DFT results

Compound; Space group; Theory; Remark; Hole effective mass (harmonic mean over directions) [m₀]
tetragonal hafnium titanate (HfTiO4); P-4m2; PBEsol+U; doubtful; 1.169